Formula  Symmetry  System  Functional  Remark  Result
adsorbed CHC on Mo(321)  -  -  r²SCAN+rVV10//rev-vdW-DF2  the same calculation in rev-vdW-DF2 missed its lab check  energy of formation from CH4(g) and H2(g) 1.26 eV
α-cristobalite SiO2(101) with 4.9 single Si-OH groups per nm²  -  reaction O-SiMe3* + NH3 → O-H* + SiMe3(NH2) (inhibitor's displacement; following O-H* + SiMe3(NMe2) → O-SiMe3* + HNMe2; the grafted Si is bonded to one O of the surface), 1.63 nm² supercell  r²SCAN+rVV10  -  transition-state Bader charge of the reacting O atom -1.61 e; transition-state Bader charge of the reacting Si atom 2.98 e; transition-state Bader charge of the reacting N atom -1.30 e; transition-state Bader charge of the reacting H atom 0.47 e
bare monoclinic HfO2(-111) substrate  -  ordered monolayer of the sulfonic acid C10H5F17O3S (R-SO3H → RSO3* + H*, R = 1H,1H,2H,2H-perfluorodecyl, H* on a surface anion), coverage 3.44 molecules nm⁻², 3 per surface cell  rev-vdW-DF2  this kind of calculation missed its lab check; such changes were mostly too negative  surface-dipole contribution to the work function change on coating (vacuum-level step, no band bending) 0.43 eV
K adatom on freestanding monolayer 1T-ZrS2  -  -  rev-vdW-DF2  depends on the cell's size; not checked against measurements  binding energy of the free neutral atom to the sheet (positive if bound) 2.93 eV
amorphous InGaZnO4 of low density (4.75 g/cm³)  -  O atom (bonded to 1 In, 1 Ga and 1 Zn; 2.71 Å from the defect) at an O vacancy (charge +2; the missing O was bonded to 1 In, 1 Ga and 1 Zn; nearest metals Zn at 2.3 Å, In at 3.3 Å, Ga at 3.3 Å and In at 3.6 Å)  LAK on r²SCAN geometries  such values missed their lab check; a learned potential made the glass  ¹⁷O C_Q 4.62 MHz
amorphous Al2O3 surface at a coverage of 7.2 OH per nm²  -  I atom (bonded to Hf, and to Al of the surface) of intact adsorbed HfI4, surface coverage 0.90 nm⁻²  PBEsol ΔSCF on r²SCAN+rVV10 geometries  not checked against measurements; one small patch, and a learned potential made the glass; the surface is metastable, as it has a lower form; a bond of the surface opens  I 3d5/2 BE shift (reference: I attached to Hf in HfI4 vapor) -2.31 eV
3C-SiC  -  nearest-neighbor B_Si–V_C pair, lowest-energy structure taken separately for each charge  HSE  not checked against measurements  lowest eigenvalue of the elastic dipole tensor in charge state +1, with the Fermi level at the VBM (positive for lattice expansion) -15.8 eV; intermediate principal value of the force dipole tensor (elastic dipole, positive for dilation of the crystal) in the +1 charge state, EF at the valence band top -15.8 eV; maximum eigenvalue of the elastic dipole tensor Pij for q = +1 and EF = E_VBM (positive = expansive) 1.6 eV
amorphous InGaZnO_x (In/Ga/Zn molar ratio 1/3/2)  -  O atom (bonded to 2 Ga and 1 Zn; 2.54 Å from the defect) at an O vacancy (charge 0; the missing O was bonded to 2 In, 1 Ga and 1 Zn; nearest metals In at 1.4 Å, Ga at 1.6 Å, In at 2.5 Å, Zn at 2.6 Å and Ga at 3.7 Å)  r²SCAN  not checked against measurements; a learned potential made the glass; with the core hole its sign may differ  O 1s BE shift (initial state only) vs. mean O BE of the defect-free film -0.30 eV; initial-state O 1s core-level binding energy shift relative to the same atom in the defect-free structure 0.09 eV
scandium-doped tetragonal HfO2 (P42/nmc), 6.25% of cation sites, with O vacancies on 1.56% (compensating) plus 1.56% (uncompensated) of O sites  -  fully relaxed, single Hf30Sc2O62 SQS  r²SCAN+rVV10  the tetragonal cell is distorted, and is tetragonal only on average  average effective coordination number of Sc 5.7; d_mean(Sc), bond length 2.171 Å; average effective coordination number of Hf 6.5; d_mean(Hf), bond length 2.129 Å; average effective coordination number of O 3.4; d_mean(O), bond length 2.132 Å
otherwise clean 1 ML Ge/Si(001)-(2×1)  -  reaction AsHC(CH3)3* → AsH* + H* + CH2C(CH3)2(g) (β-hydride elimination; the group's β H atom goes to a surface Ge atom that is three or more bonds from its site) at the two atoms of one dimer (Ge-AsHC(CH3)3 and Ge-H), 2.36 nm² supercell  r²SCAN+rVV10  not checked against measurements  ΔE_rxn (separated products) 0.91 eV
bare Ru(0001) surface  -  reaction RuCp2 → C10H9Ru* + H* (by C-H scission; RuCp2 = bis(cyclopentadienyl)ruthenium) at a full inhibitor layer of (dimethylamino)trimethylsilane (bound by SiMe3(NMe2) → SiC5H14N* + ½ H2; 1.9 per nm²), less one molecule per cell,, in-plane cell area 1.57 nm², pressure of the gas 10 Pa  transition-state theory on optB88-vdW//r²SCAN+rVV10  not checked against measurements; other bonds change too; the inhibitors move aside, over an unknown barrier; with estimated vibrations  log10 of the site-normalized net reaction rate in s⁻¹ at 150 °C, with competing channels neglected 4.2; log10 of the site-normalized net reaction rate in s⁻¹ at 250 °C, with competing channels neglected 4.2; log10 of the site-normalized net reaction rate in s⁻¹ at 350 °C, with competing channels neglected 4.1
gaseous InMe(OEt)  -  name: ethoxo(methyl)indium  r²SCAN-D4//ωB97X-D3(BJ)  not checked against measurements  first vertical ionization energy 7.36 eV; ionization energy (adiabatic) 6.47 eV; vertical electron affinity (VEA) 1.22 eV; adiabatic electron affinity (EA_a) 1.65 eV; VDE (anion) 1.95 eV
monoclinic ZrO2  P21/c  point defect N_O, lowest-energy structure taken separately for each charge  r²SCAN  the supercell may bias an open shell's anisotropy; not checked against measurements  ∂E^f/∂ε_biax, (001) plane, tensile ε > 0, q = +2, EF = VBM -17 meV/%; formation energy change per unit tensile strain under [100] uniaxial stress, q = +2, EF at the valence band maximum 11 meV/%
threefold-coordinated Ga atom with one dangling bond and three N neighbours, near the interface between Si3N4 and the polar faces of GaN  -  0.6 Å deep in GaN, interface 1, Ga-face (0001) GaN/Si3N4  r²SCAN  one site in one model; one charge is only metastable; the same calculation in HSE06 failed its lab check on Si and SiC  energy of the 0/-1 transition level relative to the valence-band edge of GaN 2.49 eV
RuAl  Pm-3m  step along [011] on the Al-ended (100) surface, unreconstructed, one layer high, from the vicinal (5 -1 1) surface with terraces 10.5 Å wide, second lowest-energy edge termination in PBEsol at midway chemical potentials, whose least coordinated atom is Al with 4 neighbours, with 1 more Al atom per period than the crystal and its terraces would have, mean over the Al atoms with 9 neighbours within 3.09 Å  GGA-PBEsol  -  atomic shift from the bulk-truncated position perpendicular to the vicinal plane (positive toward the vacuum) -0.16 Å; average bond length change relative to bulk -2.0 %
gas-phase reaction Zn(iBu)2 → ZnH(iBu) + Me2C=CH2  -  -  r²SCAN-D4//PBE0-D3(BJ)  not checked against measurements  reaction enthalpy at 298 K 91.3 kJ/mol
one tungsten atom incorporated on the silicon sublattice of ScSi at 2.1 Å below the scandium-terminated (010) face  -  axes c < a < b, W relaxes off the site  BEEF-vdW on rescaled rev-vdW-DF2 geometries  the same calculation in rev-vdW-DF2 missed its lab check on pure metals; a host atom moved far off its site; reference state: run without spin, though it may be magnetic  segregation energy E_seg with respect to the same type of site at a depth of 5.4 Å (negative if this site is favoured) -0.52 eV
H-terminated Ge(100)-(2×1) (one H per dimer atom)  -  Si atom (in C3H9Si; bonded to 3 C, and to Ge of the surface) of the adsorbed product of the step Ge-H* + SiMe3(NMe2) → Ge-SiMe3* + HNMe2, surface coverage 0.78 nm⁻²  r²SCAN ΔSCF on r²SCAN+rVV10 geometries  its lab check passed, but had no case like this; the product may have lower forms  Si 2p3/2 binding energy (referenced to the vacuum level of the adsorbate-free surface, calibrated to one measured line) 104.51 eV
perovskite SrTiO3 with 1 Nb for Ti and 1 N for O in 4 formula units  -  lowest arrangement found, stress-free, space group P1, pseudocubic axes a ≤ b ≤ c, single domain at 0 K and fixed strain  GGA-PBEsol  the same calculation in r2SCAN+rVV10 missed its lab check; a very soft mode makes the permittivity uncertain along one axis; functionals disagree on whether it's polar; the cell is polar, so this may be a frozen ferroelectric's response; omits the quantum motion that keeps real SrTiO3 non-polar  average static permittivity ⟨εs⟩ 390; static κ along the a axis 560; static permittivity εb 570; total (ionic + electronic) dielectric constant in the c direction 43.9
TiHF adsorbed on the N/Ti-terminated TiN(100) surface  -  -  rev-vdW-DF2  -  Bader charge on the adsorbate (net) -0.17 e; work function change upon adsorption at one adsorbate per 1.07 nm² 0.25 eV; upper end of the adsorbate's harmonic vibrational spectrum 1308 1/cm
S substituting for Al at the (101)[010] symmetric tilt grain boundary in θ-CuAl2  -  one solute atom per 0.92 nm²  r²SCAN  not checked against measurements; a lower structure of the clean boundary exists  Δ(2γ_int) per solute atom in the Rice-Wang model, solute in the as-cleaved position (negative = embrittling) -0.73 eV; ΔW_sep (solute at its as-cleaved surface site) -0.13 J/m²; E_seg^FS (substitutional in bulk CuAl2 → as-cleaved surface site, negative = bound) -1.20 eV
one Mg atom on a free-standing graphene membrane with a N-substituted one-ring nanopore (6 C atoms missing, 6 rim atoms replaced by N)  -  -  r²SCAN+rVV10  this method missed its lab check  binding energy at the most stable site, relative to the free atom (positive = bound) 4.35 eV; energy at the most stable site relative to bulk Mg -2.54 eV; ΔE_min (ref. adatom on pristine sheet) -4.21 eV
HCl on clean GaAs(110)  -  molecular adsorbate, areal density 0.74 nm⁻²  r²SCAN+rVV10  at best metastable, as a reacted form is lower in r2SCAN+rVV10  Bader charge on the adsorbate (net, positive for electron loss) 0.02 e; vacuum energy level shift on adsorption -0.29 eV
bare Rh(111) surface  -  reaction MoO2Cl2 → MoO2Cl* + Cl* (dissociative adsorption), 0.99 nm² supercell  r²SCAN+rVV10  not checked against measurements; r2SCAN+rVV10's magnetism here may be an artefact  reaction energy with the separated reactants as the zero of energy, to the product -3.09 eV; E(product, best site found) − E(separated reactants) -3.24 eV